compound; space group; system; functional; remark; result
K₄Ba₄Hg₄Bi₃Sb; P4̄3m, No. 215; -; PBEsol; -; volume 35.0 Å³ per atom
La2Cu3Al; P63/mmc; (10-10) surface, 4.8 Å film; vdW-DF3-opt1; doubtful: it includes the strain energy of another functional's geometry; surface energy 1.12 J/m²